DFT results

r2SCAN predicts that a Be–S defect pair (Be_Ga–S_N) in wurtzite gallium mononitride (charge 0, Cs symmetry, atom: the defect's Be, with 3 N and 1 S as neighbours) has a largest wavenumber from the one-atom partial Hessian (rest of the lattice frozen) of 597 cm⁻¹, an Einstein-oscillator wavenumber ν̃_E for one atom vibrating along its second-stiffest axis in an otherwise rigid lattice of 582 cm⁻¹ and a single-atom vibrational frequency in the softest direction with all other atoms frozen of 574 cm⁻¹.

r2SCAN gives substitutional Be on the Al site (Be_Al) in wurtzite aluminium nitride (P63mc) (charge 0, C3v symmetry, atom: the defect's Be, with 3 N as neighbours) a largest wavenumber from the one-atom partial Hessian (rest of the lattice frozen) of 634 cm⁻¹, an Einstein-oscillator wavenumber ν̃_E for one atom vibrating along its second-stiffest axis in an otherwise rigid lattice of 633 cm⁻¹ and a single-atom vibrational frequency in the softest direction with all other atoms frozen of 457 cm⁻¹.

r2SCAN predicts that P on C's site next to P on Si's site in 4H-SiC (P63mc) (4H polytype, charge 0, Cs symmetry, atom: the defect's P, with 3 C, 1 P and 3 Si as neighbours) has a largest wavenumber from the one-atom partial Hessian (rest of the lattice frozen) of 522 cm⁻¹, an Einstein-oscillator wavenumber ν̃_E for one atom vibrating along its second-stiffest axis in an otherwise rigid lattice of 520 cm⁻¹ and a single-atom vibrational frequency in the softest direction with all other atoms frozen of 336 cm⁻¹.

RPBE at r2SCAN's lattice predicts that substitutional F on the As site (F_As) in cubic gallium monoarsenide (charge +2, C2v symmetry, atom: the defect's F, with 2 Ga as neighbours) has a highest local vibrational mode (LVM) frequency with only this atom allowed to move (64-site supercell, single-k-point sampling) of 202 cm⁻¹.